{"formula": "VW2", "sg": "I4/mmm", "xc": "HSE", "remark": "without LO-TO splitting", "ω_max(Γ) [1/cm]": 326}
{"formula": "MoPt", "sg": "Pmma", "case": "-1% uniaxial strain along [001]", "xc": "OFR2", "DOS within ~0.2 eV of EF [states/eV per atom]": 0.726, "Fermi-surface average of vF [10⁵ m/s]": 3.733, "E_strained − E_unstrained [meV/atom]": 2.207, "σ (uniaxial, tension positive) [GPa]": -4.332}
{"formula": "ZrAs2O6F2", "sg": "P-3m1", "xc": "HSE06+D3", "volume [Å³ per atom]": 15}
{"formula": "NaZnSb", "sg": "P63mc", "xc": "PET-OMat-S (machine-learned potential)", "elastic constant C44 [GPa]": 29.87, "Poisson's ratio (Hill)": 0.246, "longitudinal acoustic velocity (polycrystalline average) [km s⁻¹]": 3.885, "speed of sound (shear waves, polycrystal) [km s⁻¹]": 2.256, "elastic Debye temperature θD [K]": 260.8}
{"formula": "IBr3", "sg": "P-1", "case": "at 2 GPa", "xc": "HSE06+D3", "computed Eg [eV]": 1.9}
{"formula": "CsRbHg2Bi2", "sg": "P4mm", "xc": "MACE-MPA-0 (machine-learned potential)", "lowest Γ-point phonon frequency excluding acoustic modes (imaginary reported as negative) [1/cm]": 33.62}
{"formula": "InMg5", "sg": "P4/mmm", "xc": "GGA-PBEsol", "lowest Γ-point phonon frequency excluding acoustic modes (imaginary reported as negative) [1/cm]": 59.21, "ρph(300 K) in the ab plane [μΩ cm]": 4.840, "phonon resistivity ρph parallel to c at T = 300 K [μΩ cm]": 5.901, "EPC constant λ": 0.336, "mean free path of electrons at 300 K [nm]": 17.88}
{"formula": "RbLiTeI6", "sg": "P312", "xc": "GGA-PBEsol", "elastic constant C33 [GPa]": 8.15, "elastic constant C44 [GPa]": 4.33, "Poisson's ratio (Hill)": 0.322, "longitudinal acoustic velocity (polycrystalline average) [km s⁻¹]": 1.838, "speed of sound (shear waves, polycrystal) [km s⁻¹]": 0.942, "elastic Debye temperature θD [K]": 88.96}